Cd8La2SrBa5 (space group I4/mmm, no. 139)
functional: r²SCAN
formation energy per atom: -0.35 eV atom⁻¹

MgTiS3 (space group C2/c)
functional: PBEsol
formation energy per atom: -1.22 eV atom⁻¹

Rb2PbS2 (space group Ibam)
functional: r²SCAN
formation energy per atom: -1.00 eV atom⁻¹

Pb5Zn3Se4Te4 (space group Cm, no. 8)
functional: AM05
formation energy per atom: -0.30 eV atom⁻¹